Computed values

formula	space group	functional	remark	energy of formation [eV/atom]
Bi1 Sc4 Sn1 Te2	P2/m	HSE06	-	-1.06
Ba2 Cd4 In1 Si3	P4̄m2	HSE06	-	-0.25
I1 Pt1 Sr2	P2₁/m	r2SCAN	doubtful: it includes the strain energy of another functional's geometry	-1.29
Mg1 N2 Ti1	I4₁/amd	RPA@r²SCAN	-	-1.39
ordered Sn₀.₅Ge₂.₅Pb	Pmm2	PBEsol+SOC	doubtful: it includes the strain energy of another functional's geometry	0.18
S6 Sn2 Zr1	R3̄	r²SCAN+D3(BJ)	-	-0.95
P2 Ta1 Ti3	I4mm	PBEsol	-	-1.03
Br6 Cr1 Mn2	C2/m	r²SCAN+rVV10	-	-1.35